Formula  Symmetry  Functional  Formation energy [eV/atom]
CrVF4  C2/m  r2SCAN+rVV10  -2.9